Calculated properties

HfVSe3Te (Pm); rVV10; net magnetic moment 0.21 μB per atom